Computed values

beta-Si3N4 [P63/m], interstitial Ti, charge +2, spin 1, about S6 symmetry by DFT-HSE06 => total net spin on nitrogen atoms 0.14 electrons, total net spin on silicon atoms 0.09 electrons, total net spin on titanium atoms 1.76 electrons
sinoite (disilicon dinitride oxide), nitrogen vacancy (V_N), +2 charge state, S = 1/2, symmetry close to C1 by PBEsol on HSE06 geometries (remark: this charge is never the stable one) => total net spin on nitrogen atoms 0.27 electrons, total net spin on oxygen atoms 0.10 electrons, total net spin on silicon atoms 0.63 electrons